Compound & Symmetry & Case & Theory & Remark & Result \\
\hline
ordered Zr$_{0.5}$Ti$_{0.5}$Se$_{2}$ & P2/m & - & rev-vdW-DF2 & - & density of states N(E) averaged over approximately E$_{F}$ ± 0.4 eV 0.288 states/eV per atom \\
NiRhRu$_{4}$(11-20) slab & P3m1 & film 6.7 angstroms in thickness & PBEsol & - & calculated E$_{gap}$ 0.00 eV \\
In$_{3}$Pt$_{2}$ & P-3m1 & hafnium replacing indium (6-fold site), substitution level 1/18 & r2SCAN & - & cell length a 4.574 angstrom; c-axis length 5.568 angstrom; doped-site bond distance d$_{avg}$, averaged over the 6 nearest neighbours 2.750 angstrom; ΔV/V (per-atom volumes) 0.287 % \\
AgPdSi$_{2}$Sr(100) slab & I-4m2 & film 4.3 angstroms in thickness & LDA & - & electron work function 3.61 eV \\
HCoOCl & P63mc & (11-20) surface, 8.2 Å film & r2SCAN & - & maximum local spin moment 2.624 μB \\
V3WAl2C2 & P3m1 & neutral W vacancy, 32-atom cell & N12 & - & density of states N(E) averaged over approximately E$_{F}$ ± 0.4 eV 0.555 states/eV per atom \\
Ba$_{2}$O$_{6}$PbSc & Fm-3m & neutral scandium-on-barium antisite defect, supercell size: 30 atoms, reference: pure elements & r2SCAN & - & energy of formation -1.99 eV \\
NPtV$_{3}$ & Pm-3m & carbon replacing nitrogen, substitution level 1/7 & r2SCAN & - & density of states N(E) averaged over approximately E$_{F}$ ± 0.4 eV 0.888 states/eV per atom \\
CNNbTi & P-6m2 & neutral nitrogen monovacancy (next to 5 Ti), periodic cell with 36 atoms & r2SCAN & - & mean outward relaxation of the nearest neighbours around the defect 0.076 angstrom; max. displacement of host atoms 0.090 angstrom \\
Ag$_{3}$Pt(100) slab & I4/mmm & film 4.0 angstroms in thickness & vdW-DF3-opt1 & doubtful: it includes the strain energy of another functional's geometry & γ$_{surf}$ 1.40 J/m² \\
Ba2CoB2O6 & C2/m & (010) surface, 7.9 Å film & PBEsol & not the ground state & conduction band minimum below the vacuum level 3.61 eV \\
Au8Ge & I4/mmm & neutral Ge-on-Au antisite (next to 11 Au and 1 Ge), 27-atom cell & HSE06 & - & density of states N(E) averaged over approximately E$_{F}$ ± 0.4 eV 0.279 states/eV per atom \\
O$_{7}$PV$_{3}$(11-20) slab & R3m & film 4.0 angstroms in thickness & HISS & - & calculated E$_{gap}$ 1.80 eV \\
VIn2AlO6 & R3 & neutral In vacancy (site 2 of 2), 40-atom cell & HISS & - & calculated maximum gap around the Fermi energy 3.550 eV; calculated energy gap between occupied and unoccupied states 3.550 eV; net μ$_{spin}$ per cell 5 μB; maximum local spin moment 1.677 μB \\
beta-GaS & - & lead replacing gallium, doped with 25% lead & r2SCAN+D3(BJ) & - & cell length a 3.647 angstrom; c-axis length 15.96 angstrom; doped-site bond distance d$_{avg}$, averaged over the 4 nearest neighbours 2.756 angstrom \\
Cd$_{2}$O$_{4}$Ti & P4$_{3}$22 & - & LDA & doubtful: it includes the strain energy of another functional's geometry & heat of formation -2.15 eV/atom \\